DFT results

r2SCAN molecular dynamics predicts that one impact of a neutral 25 eV Ar atom on surface obtained by adding 10.2 Cl atoms per nm² to pristine Si(100) with tilted dimers in p(2×2) order (incident along the normal, on a line that passes 1.95 Å from Cl 1.1 Å below the top and 1.75 Å from Si 4.3 Å below the top, slab at 0 K) (remark: not checked against measurements; one trajectory, not a mean) has a kinetic energy of the reflected argon atom of 2.45 eV, a final-to-initial energy ratio of scattered Ar of 9.8 %, an off-normal exit angle of the reflected Ar projectile of 24 deg and a θ_scat of reflected Ar (measured from the incident direction) of 156 deg.